crystal	symmetry	case	method	remark	result
solid Hf(C9H27Si4)(NMe2)3 (C9H27Si4 has SMILES C[Si](C)(C)[Si-]([Si](C)(C)C)[Si](C)(C)C)	-	molecular crystal, space group R3c, 2 formula units per primitive cell	rev-vdW-DF2	-	crystal density 1.418 g/cm3; lattice constant a 15.376 Å; lattice constant c 19.159 Å; wavenumber of the lowest-lying optical phonon at the Brillouin zone center 21 cm^-1
ZrO2:Yb (6.25 cat%) in the monoclinic P21/c phase with compensating V_O on 1.56% of sites	-	stress-free, one quasi-random Zr30Yb2O63 cell	r2SCAN+rVV10	-	calculated density 6.016 g/cm3; effective IR-active phonon frequency 345 cm^-1
Hf0.5Zr0.5O2 in the tetragonal P42/nmc structure with Mg replacing 3.12% of the cations, charge-balanced by vacancies on 1.56% of the O sites	-	clamped to the polar phase's (111) plane at +2% biaxial strain, in its own lowest orientation, one quasi-random Zr16Hf15MgO63 cell	r2SCAN+rVV10	the tetragonal cell is distorted, and is tetragonal only on average	calculated density 7.950 g/cm3; effective IR-active phonon frequency 266 cm^-1
Hf0.5Zr0.5O2 in the monoclinic P21/c phase with cation-site fractions of 6.25% La and 3.12% Ti and a compensating O-site vacancy fraction of 1.56%	-	stress-free, one quasi-random Zr15Hf14La2TiO63 cell	r2SCAN+rVV10	-	calculated density 7.661 g/cm3; effective IR-active phonon frequency 332 cm^-1
(Mg, Ta)-codoped w-AlN with Mg on 33.3% and Ta on 16.7% of cation sites	-	stress-free, one quasi-random Al24Mg16Ta8N48 cell	r2SCAN+rVV10	-	calculated density 4.702 g/cm3; effective polar phonon frequency perpendicular to c 596 cm^-1; effective IR-active phonon frequency for E ∥ c 481 cm^-1
polar orthorhombic (Pca21) Hf0.5Zr0.5O2 with uncompensated vacancies on 3.12% of the O sites	-	stress-free, one quasi-random Hf16Zr16O62 cell	r2SCAN+rVV10	-	calculated density 8.257 g/cm3; effective IR-active phonon frequency 315 cm^-1
monoclinic (P21/c) ZrO2 with Ge on 6.25% of the cation sites	-	clamped to the polar phase's (111) plane at 0% biaxial strain, in its own lowest orientation, one quasi-random Zr30Ge2O64 cell	r2SCAN+rVV10	the monoclinic phase is strongly distorted	calculated density 5.750 g/cm3; effective IR-active phonon frequency 274 cm^-1
monoclinic (P21/c) HfO2 with Y on 6.25% of the cation sites, compensating vacancies on 1.56% of the O sites and uncompensated vacancies on 3.12% of the O sites	-	stress-free, one quasi-random Hf30Y2O61 cell	r2SCAN+rVV10	-	calculated density 9.793 g/cm3; effective IR-active phonon frequency 346 cm^-1
NbSi2	P6222	randomly placed Si atoms on Nb sites, 5.8 per 100 lattice sites, or 17% of the Nb sites	PBEsol	many defects may have changed form on relaxing	theoretical density 5.25 g/cm3; volume change relative to the perfect crystal with the same number of lattice sites (uncertainty at least 0.5 percentage points) 0.7 %
aluminum and tungsten co-doped Hf0.5Zr0.5O2, monoclinic P21/c polymorph, 6.25% and 3.12% of cation sites respectively	-	stress-free, one quasi-random Zr15Hf14Al2WO64 cell	r2SCAN+rVV10	-	calculated density 7.759 g/cm3; effective IR-active phonon frequency 345 cm^-1
solid Ir(cod)(C5H6B) (C5H6B has SMILES B1C=CC=C[CH-]1)	-	molecular crystal, space group P21/c, 4 formula units per primitive cell, hypothetical packing copied from the Rh analogue, an ordered model of a disordered crystal	rev-vdW-DF2	-	crystal density 2.224 g/cm3; lattice constant along the unique axis 13.144 angstrom
ZrO2 in the tetragonal P42/nmc structure with Ba replacing 3.12% of the cations, charge-balanced by vacancies on 1.56% of the O sites	-	clamped to the polar phase's (001) plane at -1% biaxial strain, in its own lowest orientation, one quasi-random Zr31BaO63 cell	r2SCAN+rVV10	-	calculated density 6.121 g/cm3; effective IR-active phonon frequency 210 cm^-1
tetragonal (P42/nmc) Hf0.5Zr0.5O2 with Ti on 6.25% of the cation sites	-	clamped to the polar phase's (111) plane at 0% biaxial strain, in its own lowest orientation, one quasi-random Hf15Zr15Ti2O64 cell	r2SCAN+rVV10	the tetragonal cell is distorted, and is tetragonal only on average	calculated density 8.027 g/cm3; effective IR-active phonon frequency 194 cm^-1
polar orthorhombic (Pca21) Hf0.5Zr0.5O2 with Lu on 6.25% of the cation sites and compensating vacancies on 1.56% of the O sites	-	(001) film at 0% biaxial strain, one quasi-random Hf15Zr15Lu2O63 cell	r2SCAN+rVV10	-	calculated density 8.309 g/cm3; effective IR-active phonon frequency 306 cm^-1
solid Y2(C5H4Me)4(OiPr)2	-	molecular crystal, space group P21/c, 2 formula units per primitive cell	rev-vdW-DF2	-	crystal density 1.435 g/cm3; lattice constant along the unique axis 12.164 angstrom
ZrO2 in the tetragonal P42/nmc structure with Zn replacing 9.38% of the cations, charge-balanced by vacancies on 4.69% of the O sites	-	stress-free, one quasi-random Zr29Zn3O61 cell	r2SCAN+rVV10	the tetragonal cell is distorted, and is tetragonal only on average	calculated density 5.919 g/cm3; effective IR-active phonon frequency 276 cm^-1
HfO2 in space group Pca2₁ (No. 29)	-	stress-free	r2SCAN+rVV10	-	calculated density 10.560 g/cm3; effective IR-active phonon frequency 312 cm^-1
solid Ru(cod)(C7H7F) (C7H7F has SMILES Cc1ccc(F)cc1)	-	molecular crystal, space group P21/c, 4 formula units per primitive cell, an ordered model of a disordered crystal	rev-vdW-DF2	-	crystal density 1.751 g/cm3; lattice constant along the unique axis 8.295 angstrom
nickel monosilicide	Pnma	random distribution of Ni on the Si sublattice, 12.0 per 100 lattice sites, or 24% of the Si sites	PBEsol	the lattice partly rebuilt itself on relaxing; a cell changed shape, which a film might not allow	theoretical density 7.21 g/cm3; volume change relative to the perfect crystal with the same number of lattice sites (uncertainty at least 0.5 percentage points) -8.4 %
solid Rh(C12H21Si)(C2H4)2 (C12H21Si has SMILES Cc1c(C)c([Si](C)(C)C)[c-](C)c1C)	-	molecular crystal, space group P-1, 2 formula units per primitive cell	rev-vdW-DF2	-	crystal density 1.424 g/cm3
wurtzite Al0.75Sc0.25N with 8.33% B on the cation sublattice	-	(0001) film at +2% biaxial strain, one quasi-random Al32Sc12B4N48 cell	r2SCAN+rVV10	-	calculated density 3.263 g/cm3; effective polar phonon frequency perpendicular to c 589 cm^-1; effective IR-active phonon frequency for E ∥ c 495 cm^-1
solid Rh(C5H7O3)3 (C5H7O3 has SMILES COC(=O)C=C(C)[O-])	-	molecular crystal, space group P-1, 2 formula units per primitive cell, hypothetical packing copied from the Al analogue	rev-vdW-DF2	-	crystal density 1.649 g/cm3
(Li, Y)-codoped w-ZnO with Li on 4.17% and Y on 4.17% of cation sites	-	stress-free, one quasi-random Zn44Li2Y2O48 cell	r2SCAN+rVV10	-	calculated density 5.603 g/cm3; effective polar phonon frequency perpendicular to c 400 cm^-1; effective IR-active phonon frequency for E ∥ c 359 cm^-1
titanium disilicide	Fddd	random distribution of interstitial carbon, 11.9 per 100 lattice sites	PBEsol	a cell changed shape, which a film might not allow	theoretical density 4.18 g/cm3; volume change relative to the perfect crystal with the same number of lattice sites (uncertainty at least 0.5 percentage points) 4.0 %
monoclinic (P21/c) ZrO2 with Ba on 6.25% of the cation sites and Mo on 6.25% of the cation sites	-	stress-free, one quasi-random Zr28Ba2Mo2O64 cell	r2SCAN+rVV10	the monoclinic phase is strongly distorted	calculated density 5.764 g/cm3; effective IR-active phonon frequency 301 cm^-1
tetragonal (P42/nmc) ZrO2 with In on 3.12% of the cation sites and Ta on 3.12% of the cation sites	-	stress-free, one quasi-random Zr30InTaO64 cell	r2SCAN+rVV10	-	calculated density 6.261 g/cm3; effective IR-active phonon frequency 174 cm^-1
o-HfO2 (Pca21) with Ce on 12.5% of cation sites in a clustered arrangement	-	stress-free, Hf28Ce4O64 cell	r2SCAN+rVV10	-	calculated density 10.008 g/cm3; effective IR-active phonon frequency 293 cm^-1
solid Ti(C7H7)(C5H4Me) (C7H7 has SMILES C1=CC=C[CH-]C=C1)	-	molecular crystal, space group P21/c, 4 formula units per primitive cell, hypothetical packing copied from the Zr analogue	rev-vdW-DF2	-	crystal density 1.439 g/cm3; lattice constant along the unique axis 7.907 angstrom; wavenumber of the lowest-lying optical phonon at the Brillouin zone center 20 cm^-1
solid Zr(C14H20OSi2)Br2 (C14H20OSi2 has SMILES C[Si](C)(O[Si](C)(C)[c-]1cccc1)[c-]1cccc1)	-	molecular crystal, space group P21/c, 4 formula units per primitive cell	rev-vdW-DF2	-	crystal density 1.921 g/cm3; lattice constant along the unique axis 8.543 angstrom
polar orthorhombic (Pca21) ZrO2 with Ge on 3.12% of the cation sites and Ti on 3.12% of the cation sites	-	stress-free, one quasi-random Zr30GeTiO64 cell	r2SCAN+rVV10	-	calculated density 5.966 g/cm3; effective IR-active phonon frequency 291 cm^-1
amorphous Cu60Zr40	-	without spin	r²SCAN	not checked against measurements; a learned potential made the glass	ρ_m 7.67 g/cm3; density of states at the Fermi level 0.73 states/(eV atom)
P42/nmc-phase HfO2 with 6.25% Y cation substitution, charge-compensated by vacancies on 1.56% of O sites, plus uncompensated vacancies on another 1.56% of O sites	-	stress-free, one quasi-random Hf30Y2O62 cell	r2SCAN+rVV10	the tetragonal cell is distorted, and is tetragonal only on average; the atoms moved further after the cell was relaxed, which leaves some stress	calculated density 10.224 g/cm3; effective IR-active phonon frequency 234 cm^-1